Calculated properties

c-BN, C on the B site (CB), charge 0, spin 1/2, about C3v symmetry, nucleus: B with 4 N at 1.49 to 1.58 Å, 2.82 Å from the atom with the most spin, mean of 3 alike / r²SCAN on HSE06 geometries (remark: this charge is never the stable one) / e²qQ/h for ¹¹B: -0.84 MHz / Voronoi spin population of the atom: 0.003 electrons